Computed values

GGA-PBEsol run on tetragonal Ni3Cu3Al2 (P-4m2), neutral aluminum-site vacancy, 32-atom supercell finished: mean outward relaxation of the nearest neighbours around the defect = -0.040 Å, greatest distance moved by any host atom = 0.087 Å
r2SCAN meta-GGA run on rock-salt silver bromide, neutral bromine-site vacancy, 32-atom supercell finished: mean outward relaxation of the nearest neighbours around the defect = -0.830 Å, greatest distance moved by any host atom = 0.830 Å